Calculated properties

We ran WC on a neutral Li self-interstitial (Liᵢ) in Na₂Li₂ZrO₄ (C2/m) (27-atom supercell, elemental reference states) (remark: doubtful: it includes the strain energy of another functional's geometry) and found that its E_f is 1.55 eV.

We ran PBEsol+D3(BJ)-ATM on a (0001)-oriented surface of Cu₃Si (tricopper silicide) (P6₃/mmc) (8.1 Å thick film) and found that its electronic density of states near the Fermi level (within about 0.2 eV) is 0.285 states/eV per atom.

When HfTi₂C₂N (P3m1) is calculated with DFT-HSE06, the computed bandgap energy is 0.00 eV.

When Li₁₀Ga₂SeS₇ (Cm) (two dopants in close proximity) is calculated with DFT (LDA), the computed maximum gap around the Fermi energy is 2.609 eV and the computed energy of the lowest unoccupied state relative to the highest occupied state is 2.609 eV.

When a Pb atom occupying a Zr lattice site (Pb_{Zr}) (site 3 of 3) in ZrNbCN (P3m1) (1-in-12 replacement) is calculated with vdW-DF3-opt2 (remark: doubtful: it includes the strain energy of another functional's geometry), the substitution energy is 6.71 eV.

We ran DFT-r2SCAN on a Cr atom occupying a Sc lattice site (Cr_{Sc}) in 2H-ScCuO₂ (25% Cr-doped) and found that its net spin magnetization integrated over the cell is 3 μB and its maximum atom-resolved spin moment is 2.680 μB.

We ran PET-OMat-S (machine-learned potential) on a neutral I interstitial in Au2BrI (Cmme) (32-atom cell, from the pure elements) (remark: doubtful: it includes the strain energy of another functional's geometry) and found that its E_f is 1.60 eV.

When a (110)-oriented slab of BeGeN₂ (slab thickness of about 7 Å, indexed in the ordered cell, Be atoms nearest the surface replaced with Mg) is calculated with DFT-HSE06, the computed smallest valence-to-conduction band gap at the same k-point is 2.563 eV.

We ran DFT-r2SCAN on SnPtGe (F4̄3m) and found that its a-axis length is 6.268 Å.

When Cs₂Li₃GaO₄ (Ibam) is calculated with DFT-HSE06, the computed maximum gap around the Fermi energy is 5.508 eV and the computed energy of the lowest unoccupied state relative to the highest occupied state is 5.508 eV.

We ran r²SCAN+D3(BJ) on a 2D sheet of Th₂S₂SeH₂ (R3̄m) (3 monolayers) and found that its electron affinity is 4.42 eV.

When a Zr atom occupying an In lattice site (Zr_{In}) (site 2 of 2) in indium antimonide-IV (Cmcm) (1-in-12 replacement) is calculated with DFT-PBEsol, the a-axis length is 6.019 Å, the b-axis lattice constant is 6.115 Å, the cell parameter along the c axis is 17.47 Å, the ⟨dNN⟩ (dopant site, 8-fold coordination) is 3.088 Å and the lattice volume change on a per-atom basis is -1.888 %.

When a 2D sheet of SiAsS (P1̄) (4 monolayers) is calculated with revTPSS (remark: doubtful: the cell may not be fully relaxed), the CBM effective mass is 0.36 mₑ.

When CoCu₃Sn₆ (P3m1) is calculated with MACE-MPA-0 (machine-learned potential), the polycrystalline shear wave velocity is 1.805 km/s and the Debye temperature from elastic constants is 220.0 K.

When a Fe atom occupying a Cu lattice site (Fe_{Cu}) in ScCoCuSn (F4̄3m) (1-in-8 replacement) is calculated with DFT-HSE06, the substitution energy is 0.55 eV.

We ran r²SCAN+D3(BJ)-ATM on BaBiBO₄ (barium bismuth oxyborate) (C2/m) and found that its volume per atom is 15.4 Å³ per atom.

When the (010) surface of InGa3PAs3 (P1) (6.0 Å film) is calculated with DFT-r2SCAN, the electron affinity is 4.69 eV.

We ran PET-OMat-S (machine-learned potential) on a neutral missing Ge atom (v_{Ge}) (site 2 of 2) in Si₄C₃Ge (Pm) (32-atom supercell, elemental reference states) and found that its E_f is 0.15 eV.

When the Ag₅Zn₂Ga₄ (100) surface (C2/m) (9.2 Å thick film) is calculated with DFT-r2SCAN, the mean NN distance is 2.692 Å, the slab thickness between the outermost nuclei is 8.431 Å and the minimum distance between any two atoms is 2.657 Å.

We ran vdW-DF-cx on the Sc₆Ru₅Co (001) surface (Immm) (6.7 Å thick film) and found that its workfunction is 3.95 eV.

When the (100) surface of Li2AcBS4 (I-42m) (9.5 Å film) is calculated with DFT-HSE06, the computed smallest valence-to-conduction band gap at the same k-point is 2.891 eV.

When the Sr₂TeH₂ (100) surface (I4/mmm) (8.2 Å thick film) is calculated with mBEEF (remark: doubtful: it includes the strain energy of another functional's geometry), the surface energy γ is 0.77 J/m2.

When a Zn atom occupying a Co lattice site (Zn_{Co}) (4-fold site) in Ti₄Co₇Ge₆ (Im3̄m) (1-in-14 replacement) is calculated with optB88-vdW, the electronic density of states near the Fermi level (within about 0.4 eV) is 0.774 states/eV per atom.

We ran DFT-HSE06 on the (010) surface of TaMoN (Cm) (7.3 Å film) and found that its computed bandgap energy is 0.00 eV.